Computed values

monoclinic Hf5ZrN6 (space group #12)
functional: DFT-r2SCAN
E_f: -1.89 eV atom⁻¹

tetragonal ScAsS (space group #129)
functional: DFT-r2SCAN
E_f: -1.51 eV atom⁻¹

Y8Al7SbO24 (space group P-1)
functional: r²SCAN0
E_f: -3.47 eV atom⁻¹

triclinic TiBe8Sn7As12P4 (space group #1)
functional: r²SCANh
E_f: -0.28 eV atom⁻¹